Within r2SCAN, the (1 0 1) surface of vanadium molybdenum oxide VMo₂O₆ [P4₂/mnm, #136] is found to have a surface energy γ of 1.3 J m-2. intermetallic FeCo₄Ga(0 0 1) surface [C2/m, #12] was studied in r2SCAN, where its surface energy γ equals 2.2 J m-2. The (0 1 0) surface of rubidium gold sulfide RbAuS [Cmcm, #63] was studied in r2SCAN+rVV10, where its surface energy γ equals 0.4 J m-2. Cd₄O₃S(1 1 0) surface [I4̄2m, #121] was studied in r2SCAN, where its surface energy γ equals 0.7 J m-2. Within r2SCAN+D4, Y₂GeI₂(0001) surface [R3̄m, #166] is found to have a surface energy γ of 0.1 J m-2. TmMoO₄Cl(2 0 1̄) surface [C2/m, #12] was studied in r2SCAN, where its surface energy γ equals 0.5 J m-2. ordered KTe₀.₅Se₁.₅(1 0 0) surface [P2₁/c, #14] was studied in r2SCAN+rVV10, where its surface energy γ equals 0.2 J m-2. The (110) surface of alpha-ThSi2-type LaGe2 [I41/amd] was studied in r2SCAN, where its surface energy γ equals 0.7 J m-2. Within r2SCAN+rVV10, the (0001) surface of keithconnite (Pd₂₀Te₇) is found to have a surface energy γ of 1.1 J m-2. Within r2SCAN, the (30-32) surface of ScHf5 [P-62m] is found to have a surface energy γ of 2.1 J m-2. Within PBEsol, the (001) surface of Zr2As3Se [P4mm] is found to have a surface energy γ of 0.7 J m-2. Within r2SCAN, the (1 0 1) surface of manganese cobalt boride MnCoB [Fmmm, #69] is found to have a surface energy γ of 2.5 J m-2. Within PBEsol, the (102) surface of SrAg2Bi2 [P4/nmm] is found to have a surface energy γ of 0.6 J m-2. Within r2SCAN, the (011) surface of Sc7Rh2Se2 [Imm2] is found to have a surface energy γ of 0.9 J m-2. Cu₄(SO₄)Te(2 1 1) surface [P2₁3, #198] was studied in r2SCAN (remark: may be polar), where its surface energy γ equals 0.4 J m-2. Within r2SCAN+rVV10, the (010) surface of YCu2Sb2 [Cmcm] (remark: perhaps lowered by a distortion) is found to have a surface energy γ of 1.0 J m-2.